First-principles data

According to r2SCAN+rVV10, trigonal Ga1 In1 Se1 in P-3m1, #164 has an E_form of -0.3 eV atom⁻¹. At the r2SCAN+rVV10 level, monoclinic Cu1 F5 Mg3 Sb1 in P21, #4 shows an E_form of -2.9 eV atom⁻¹. According to r2SCAN meta-GGA, Ta7Si in C2/m has an E_form of -0.2 eV atom⁻¹. At the r2SCAN meta-GGA level, monoclinic La2 O5 Pt1 in C2/m, #12 shows an E_form of -2.6 eV atom⁻¹. According to r2SCAN meta-GGA, Rb2AgO(NO3) in Pca21 has an E_form of -0.9 eV atom⁻¹. According to r2SCAN+U, triclinic Cu2 Ni1 O5 W1 in P-1, #2 has an E_form of -1.4 eV atom⁻¹. According to r2SCAN meta-GGA, Be2SiON2 in P63mc has an E_form of -1.9 eV atom⁻¹. According to r2SCAN meta-GGA, orthorhombic Pd2 Se4 V1 in Pbam, #55 has an E_form of -0.5 eV atom⁻¹. According to r2SCAN+rVV10, hexagonal Be1 Pt1 Se3 in P63/mmc, #194 has an E_form of -0.5 eV atom⁻¹. According to r2SCAN+U, tetragonal O5 Sr3 V1 in P4/nmm, #129 has an E_form of -3.0 eV atom⁻¹. According to r2SCAN meta-GGA, trigonal In1 Mo2 N5 Th1 in P3, #143 has an E_form of -0.7 eV atom⁻¹. According to r2SCAN meta-GGA, monoclinic Ge1 O3 Sr2 in P21/c, #14 has an E_form of -2.5 eV atom⁻¹.